Simulation summary

PBEsol on rescaled r2SCAN geometries run on ScAl (Pm-3m), freestanding (110) thin film (t = 0.72 nm), 3 atomic layers (remark: not checked against measurements) finished: energy ΔE above the bulk crystalline phase (T = 0 K) = 0.504 eV per atom, effective surface energy γ_eff at 0 K (excess energy per nominal area) = 1.53 J/m2
DFT-r2SCAN run on a-InGaZnO (In:Ga:Zn = 1:2:1), Zn atom (bonded to 4 O at 1.93 to 2.12 Å), defect-free, quenched sample 6 (remark: such values missed their lab check; a learned potential made the glass) finished: C_Q(⁶⁷Zn) = 41.3 MHz, electric-field-gradient (EFG) asymmetry η = 0.41
DFT-HSE06 run on wurtzite GaN, Mn(Ga)-In(Ga) pair, charge +2, spin 1, about C1 symmetry, nucleus: Ga with 4 N at 1.92 to 2.04 Å, 3.24 Å from the atom with the most spin, mean of 2 alike (remark: the isotropic part lacks core polarization) finished: principal value of A(⁶⁹Ga) closest to zero = 24.2 MHz, ⁶⁹Ga A-tensor eigenvalue of intermediate magnitude = 24.4 MHz, gallium-69 hyperfine parameter along the principal axis of strongest coupling = 29.8 MHz
r2SCAN+rVV10 run on CH4 on the Si(100)-(2×1):Br surface, one Br on every dimer atom, coverage 0.85 per nm², intact finished: shortest adsorbate-surface H(ads)···Br(surf) contact (non-bonded) = 3.15 Å, largest change in C-H bond length on adsorption = 0.001 Å
r2SCAN+rVV10 run on anatase TiO2 with 1 Zn for Ti and 2 interstitial H in 16 formula units, lowest arrangement found, stress-free, space group P1 (remark: not checked against measurements) finished: min. lattice const. = 3.773 Å, median of the lattice constants a, b and c = 3.778 Å, length of the longest cell axis = 9.599 Å, volume per formula unit = 34.21 Å3, largest displacement magnitude u_max from ideal positions = 0.52 Å
DFT-r2SCAN run on Sb_Ta substitutional defect in amorphous Ni50Ta50, mean over sites (remark: this method missed its lab check; a learned potential made the glass; only 2 sites gave a value; sites were chosen for an easy hop of the host's atom) finished: activation energy offset from tantalum self-diffusion by vacancy hopping (migration energy difference minus vacancy binding energy) = -0.36 eV
ωB97X-D3(BJ) run on gas-phase Rh(hfac)(CO) + CH3CH2I oxidative addition yielding Rh(C2H5)(hfac)I(CO), hfac: hexafluoroacetylacetonate finished: Hirshfeld charge of the rhodium atom in the product = 0.40 e
PBEsol (partly with r2SCAN force constants) + T-matrix and Boltzmann transport run on alpha-Ga2O3, F(i) defect, charge -1, no free-carrier scattering, 1e20 defects/cm³, averaged over directions (remark: the same calculation in r2SCAN missed its lab check on dopants that give free carriers; the defect's scattering is probably a little low) finished: lattice contribution to the thermal conductivity at 200 K = 23.3 W/(m K), lattice contribution to the thermal conductivity at 400 K = 10.4 W/(m K), lattice contribution to the thermal conductivity at 600 K = 6.85 W/(m K)
DD-r2SCAN run on cubic In2O3, V(In)-Mg(In) pair, on the In site with 6 O neighbours at a mean 2.18 Å and the In site with 6 O neighbours at a mean 2.19 Å, net spin 0 μB at charge -2 and 1 μB at charge -3, in a metastable form at charge -2 (remark: one charge is never the lowest (negative U); a lower electronic state was found; the pair isn't bound at some charges; from an extrapolated curve; such values missed their lab check) finished: E_rel (q = -3, from the q = -2 geometry) = 4.37 eV
DFT-r2SCAN run on InAl3P4 (P-43m), interstitial Ru, an ordered alloy (remark: the spin is unsure; a lower state may be missing) finished: number of unpaired electrons in the +2 charge state = 0.0, number of unpaired electrons in the +1 charge state = 1, number of unpaired electrons in the 0 charge state = 2, number of unpaired electrons in the -1 charge state = 1, number of unpaired electrons in the -2 charge state = 0.0, Ru site-projected magnetic moment inside the PAW augmentation sphere, defect charge +1 = 0.72 μ_B
LAK on r2SCAN geometries run on amorphous Ga-Zn oxide (Ga:Zn = 1:1), O atom (bonded to 2 Ga and 1 Zn; 3.53 Å from the defect) at interstitial H (charge +1; as a hydroxyl; nearest metals Ga at 2.4 Å, Zn at 2.6 Å, Zn at 2.6 Å, Ga at 2.6 Å and Zn at 2.7 Å) (remark: such values missed their lab check; a learned potential made the glass) finished: ¹⁷O NMR quadrupolar coupling parameter C_Q = 4.38 MHz
r2SCAN ΔSCF on HSE06 geometries run on amorphous HfO2 on amorphous Al2O3, O atom (bonded to 3 Al at 1.79 to 1.89 Å; 7.6 Å from the defect's centre; 2.8 Å into the amorphous Al2O3 from the interface) at interstitial H (charge -1; 2.3 Å into the amorphous HfO2 from the interface) in a stack (remark: atoms' shifts narrowly missed their lab check; one small model of the interface) finished: O 1s core-level shift with respect to the mean binding energy in the interior of a-Al2O3 without the defect = -0.35 eV
HSE06-D3(BJ)//r2SCAN+rVV10 with a CCSD(T) cluster correction run on noncrystalline SiO2 surface with 4.1 OH per 100 Å², etch step (*O)SiF3 + Cl2(g) → *OCl + SiClF3(g) (Cl2 breaking the last Si-O back bond; once the site has reacted with 1 HF), at the Si that starts bonded to F at 1.56, F at 1.57, F at 1.58 and O at 1.59 Å, whose 1.59 Å bond breaks, 1.45 nm² cell (remark: r2SCAN+rVV10 missed its lab check on barriers; a lower path may exist; one patch of a glass that a learned potential made; one site of one small amorphous model; the surface is metastable, as it has a lower form) finished: E(TS) − E(adsorbed reactants) = 3.98 eV, transition state energy ETS referenced to the free reactants = 3.66 eV, reverse barrier height measured from the adsorbed product state = 2.45 eV, effective barrier (largest energy rise from an earlier to a later state along the pathway, including desorption) = 3.98 eV
r2SCAN ΔSCF on r2SCAN+rVV10 geometries run on Co(0001) (clean surface), C atom (in C2H5Zn; bonded to 2 H, C and Zn) of the adsorbed product of the step ZnEt2 → ZnEt* + Et*, coverage 1.19 per nm² (remark: its lab check passed, but had no case like this; the product may have lower forms; the hole is probably overscreened in this small cell) finished: C 1s core-level binding energy relative to EF (calibrated against one experimental peak) = 283.26 eV
optB86b-vdW run on bilayer of α-In2Se3-type In2Te3 (fourfold side up) on α-In2Se3-type In2Te3 (fourfold side down) midway between AbBcA BaCcB and AbBcA CbAaC stacking, sites lettered from the bottom, anions in capitals (remark: not checked against measurements; a layer's own planes slip at some shifts, so it may keep its form only by symmetry; sensitive to the choice of valence shells) finished: perpendicular distance between facing atomic planes of neighbouring layers = 3.158 Å
HSE06 on r2SCAN geometries run on amorphous In-Ga-Zn oxide (In:Ga:Zn = 2:3:1), O atom (bonded to 3 Ga; 3.51 Å from the defect) at interstitial H (charge +1; as a hydroxyl; nearest metals Ga at 2.3 Å, In at 2.6 Å, In at 2.7 Å, In at 2.9 Å and In at 2.9 Å) (remark: such values missed their lab check; a learned potential made the glass) finished: ¹⁷O NMR quadrupolar coupling parameter C_Q = 6.14 MHz
DFT-r2SCAN run on 4H-SiC, Si(C)-As(Si) pair, 4H polytype, charge -1, on the C site with 4 Si at 1.88 to 1.90 Å and the Si site with 4 C at 1.88 to 1.89 Å (remark: such values missed their lab check; the frozen core may make Si's shifts 10 to 20% too large) finished: defect-induced change in the 2p binding energy of one silicon atom 1.1 Å from the center of the defect (initial-state model, relative to the perfect crystal) = -2.41 eV, mean initial-state Si 2p binding energy shift of 3 atoms at 2.8 Å from the defect centre, relative to the pristine crystal = -0.75 eV, initial-state Si 2p ΔBE referenced to the defect-free host (1 atom, distance to defect center 3.2 Å, algebraic minimum over 2 nonequivalent sites at that distance) = -0.50 eV, initial-state Si 2p core-level shift (CLS, binding-energy scale) from pristine bulk for one atom in the shell 3.2 Å from the defect center, higher in value of the shell's 2 site classes = -0.42 eV, initial-state ΔEB(Si 2p) w.r.t. perfect crystal (avg. of 2 atoms at r = 3.6 Å from defect center, lower-valued of 2 site types at this r) = -0.41 eV, initial-state Si 2p core-level shift (CLS, binding-energy scale) from pristine bulk for one atom in the shell 3.6 Å from the defect center, higher in value of the shell's 2 site classes = -0.34 eV
r2SCAN+rVV10 run on (Be, Zr) co-doped layered hexagonal GaN with 4.17% Be and 4.17% Zr on the cation sites, layers held flat, stress-free, one quasi-random Ga44Be2Zr2N48 cell finished: effective coordination number of nitrogen = 3.4, average first-shell bond length of N = 1.927 Å
DFT-r2SCAN run on amorphous In-Ga-Zn oxide (In:Ga:Zn = 1:3:6), O atom (bonded to 1 Ga and 2 Zn; to 1 In, 1 Ga and 2 Zn without the defect; 3.44 Å from the defect) at an O vacancy (charge +2; the missing O was bonded to 1 In, 1 Ga and 2 Zn; nearest metals Ga at 2.2 Å, Zn at 2.2 Å, Zn at 2.3 Å, In at 2.5 Å and Zn at 2.9 Å) (remark: such values missed their lab check; a learned potential made the glass) finished: ¹⁷O NMR quadrupolar coupling parameter C_Q = 5.07 MHz, electric-field-gradient (EFG) asymmetry η = 0.33
RPBE on rescaled r2SCAN geometries run on Cu (Fm-3m), Ir-N pair (Ir on Cu's site and interstitial N), 108-site supercell, 1.95 Å apart, sharing 4 host neighbours, N beside 5 Cu (remark: not checked against measurements; may not be converged with the k-mesh) finished: E_bind (> 0 attractive, < 0 repulsive) = 0.054 eV
binary-encounter-Bethe (BEB) theory on G0W0 levels//ωB97X-D3(BJ) run on gaseous HfCl4(NMe3), name: tetrachloro(trimethylamine)hafnium (remark: not checked against measurements) finished: σ_ion (total, electron impact, 12 eV) = 0.371 Å², σ_ion (total, electron impact, 15 eV) = 3.83 Å², σ_ion (total, electron impact, 20 eV) = 10.7 Å², σ_ion (total, electron impact, 30 eV) = 20.1 Å², σ_ion (total, electron impact, 50 eV) = 27.5 Å², σ_ion (total, electron impact, 70 eV) = 28.9 Å²
HSE06 ΔSCF on r2SCAN+rVV10 geometries run on diamond(111), with one H on each top C atom, N atom (in C6H18HfN3; bonded to 2 C and Hf; one of 3 alike) of the adsorbed product of the step C-H* + Hf(NMe2)4 → C-Hf(NMe2)3* + HNMe2, coverage 1.14 per nm² (remark: its lab check passed, but had no case like this; the product may have lower forms) finished: N 1s binding energy (referenced to the vacuum level of the adsorbate-free surface, calibrated to one measured line) = 402.54 eV
DD-r2SCAN run on theta-Al2O3, N(O) defect, on the O site with 3 Al neighbours at a mean 1.79 Å, net spin 0 μB at charge +1 and 1 μB at charge 0 (remark: a lower electronic state was found; such values missed their lab check) finished: vertical optical emission energy, conduction band to defect, charge +1 before capture = 1.55 eV, vertical photoionization energy for hole emission from charge state +1 = 7.10 eV
r2SCAN with a full core hole run on amorphous In-Ga oxide (In:Ga = 2:1), O atom (neighbours In at 2.08 Å (which has 5 O), In at 2.11 Å (5 O), In at 2.18 Å (6 O); 2.24 Å from the defect) at an O vacancy (charge +2; the missing O was bonded to 3 In; nearest metals In at 2.2 Å, In at 2.3 Å, In at 2.5 Å, In at 3.4 Å and In at 3.4 Å), 1 eV broadening, energy scale calibrated to ZnO's measured peak (remark: not checked against measurements; a learned potential made the glass) finished: X-ray absorption cross-section σ at O K-edge peak 1 of 3 = 1.21 Mb, cross section at the 2nd of 3 maxima in the O K-edge NEXAFS = 0.69 Mb, O K-edge absorption cross section at the 3rd of 3 peaks = 0.57 Mb
RPBE//r2SCAN+rVV10 run on β-Si3N4(10-10) carrying NH2 at 4.5 per nm² and NH at 4.5 per nm², with 3.0 NH2 per nm² converted to F, reaction NH2(surface) + 1/2 F2(g) → F(surface) + 1/2 N2(g) + H2(g), 1.32 nm² cell (remark: not checked against measurements) finished: mean energy change of the reaction on going from zero to this coverage = -3.04 eV
r2SCAN+rVV10 run on substrate-free (01-11) slab of 6 cation planes cut from hexagonal La2O3 (space group P-3m1), indexed on a 3.9 × 3.9 × 6.1 Å cell, at +2% biaxial strain, bare (remark: not checked against measurements; the k-mesh can miss a band edge) finished: ionisation potential averaged over the two faces = 4.95 eV, electron affinity χ (two-surface average) = 1.12 eV, calculated band gap (counting any surface states) = 3.83 eV
ωB97M-V//r2SCAN+rVV10 run on amorphous HfOF2, reaction Hf(NMe2)2* + F* + HNMe2(g) → Hf(NMe2)3* + HF(g) at a top Hf atom (originally bonded to 6 F), 1.39 nm² cell (remark: not checked against measurements; one site of one small amorphous model) finished: reaction energy of ligand uptake = 1.16 eV
optB88-vdW//rev-vdW-DF2 run on reaction Ni(acac)* + H* → Ni* + Hacac* on Ni/Si-terminated NiSi(010) (axes b < a < c), Hacac: acetylacetone (enol), acac: acetylacetonate (remark: the same calculation in rev-vdW-DF2 missed its lab check; the saddle is only one stage's, and another may be higher; DFT didn't follow the whole path) finished: E_act vs. separately adsorbed reactants = 1.30 eV
rev-vdW-DF2 run on N-terminated ε-TaN(10-11) surface with one N atom 0.8 Å below it replaced by Zr, Zr relaxes off the site finished: Zr height above the topmost atoms of the clean surface = 0.92 Å, Zr offset from the lattice site = 1.87 Å, Zr–N nearest-neighbour distance = 2.09 Å, Zr–Ta nearest-neighbour distance = 2.84 Å, Zr Bader charge = 0.78 e, max. host atom displacement = 0.22 Å
DFT-r2SCAN run on cubic CaF2, H(i)-F(i) pair, charge 0, C3v symmetry, local vibrational mode: the 3rd highest of 4 finished: angle of the mode eigenvector to a ⟨111⟩ axis at the defect's fluorine atom = 1 deg
r2SCAN+rVV10//rev-vdW-DF2 run on Sc(MeCp)3 adsorbed on Sc/Si-terminated ScSi(010) (axes c < a < b) (remark: the same calculation in rev-vdW-DF2 missed its lab check on binding energies; an adsorbed state has a lower form, perhaps behind a barrier) finished: harmonic Gibbs free energy of adsorption at 10 Pa and 200 °C = -0.48 eV, harmonic Gibbs free energy of adsorption at 10 Pa and 300 °C = -0.15 eV, harmonic Gibbs free energy of adsorption at 10 Pa and 400 °C = 0.18 eV
ωB97M-V//ωB97X-D3(BJ) run on gas-phase insertion Mo((CH3)3CN)2Cl2 + SiCl2 → Mo((CH3)3CN)2(SiCl3)Cl (remark: this method missed its lab check on transition metals' reaction enthalpies) finished: 298 K reaction enthalpy = -155.8 kJ mol⁻¹, ΔG of reaction at 100 °C and 1 bar = -86.6 kJ mol⁻¹, ΔG of reaction at 200 °C and 1 bar = -67.1 kJ mol⁻¹, ΔG of reaction at 300 °C and 1 bar = -47.7 kJ mol⁻¹, ΔG of reaction at 400 °C and 1 bar = -28.3 kJ mol⁻¹